Computed values

The band of the rock of BH2 bonded to Si (one mode per cell) at the reacting site after the step BH3(g) → BH2* + H* (at the two atoms of one dimer (bare Si and bare Si)) on clean Si(001)-(2×1) surface (cell area 2.4 nm²) was studied in r2SCAN+rVV10 (remark: not checked against measurements; this method's intensities are noisy on Si and Ge, and weak ones by twofold or more; the product may have lower forms), where its I_IR per cell (E ⊥ surface) equals 0.0 km/mol.
The band of the bend of OH bonded to Si (the lower in wavenumber of 2 such; 2 modes per cell) at the reacting site after the step O-HfCl3* + N2H4 → O-HfCl2(NHNH2)* + HCl (earlier: HfCl4 binds at O-H and loses Cl as HCl) on (101) surface of α-cristobalite SiO2 with 4.9 Q³ silanols/nm² (cell area 1.6 nm²) was studied in r2SCAN+rVV10 (remark: not checked against measurements; the product may have lower forms; less sure, as it couples to atoms that were held), where its I_IR per cell (E ⊥ surface) equals 67 km/mol.
Within PBEsol, the band of the antisymmetric Mo-F stretch of F bonded to Mo (mixed with the skeletal bend at Al bonded to six O; one mode per cell) at the reacting site after the step O-H* + O-MoF5* → (O)2MoF4* + HF (earlier: MoF6 binds at O-H and loses F as HF) on hydroxylated α-Al2O3(0001) surface with 15.3 bridging OH groups per nm² (cell area 1.4 nm²) (remark: not checked against measurements; the product may have lower forms; less sure, as it couples to atoms that were held) is found to have an I_IR per cell (E ⊥ surface) of 0.0 km/mol.
The band of the scissor of NH2 bonded to two Si (one mode per cell) at the reacting site after the step N-H* + MoCl5 → N-MoCl4* + HCl on β-Si3N4(0001) surface terminated with 6.0 NH2 and 6.0 NH per nm² (cell area 1.5 nm²) was studied in r2SCAN+rVV10 (remark: not checked against measurements; the product may have lower forms), where its I_IR per cell (E ⊥ surface) equals 28 km/mol.
Within rev-vdW-DF2, the band of the rock of GeH3 bonded to Ge (2 modes per cell) at the reacting site after the step GeH4(g) → GeH3* + H* (at two bonded surface atoms (bare Ge and bare Ge)) on H-terminated Ge(110) (apart from the reaction site) (cell area 1.4 nm²) (remark: not checked against measurements; the product may have lower forms) is found to have an I_IR per cell (E ⊥ surface) of 1.2 km/mol.